{"compound": "F-terminated Si(100)-(2×1) (one F per dimer atom)", "system": "intact adsorbed Ta(NMe2)5, at a coverage of 0.85/nm²", "method": "r2SCAN on r2SCAN+rVV10 geometries", "remark": "at best metastable, as a reacted form is lower", "adsorption-induced vacuum level shift ΔE_vac (relative to the surface without adsorbate) [eV]": -1.87}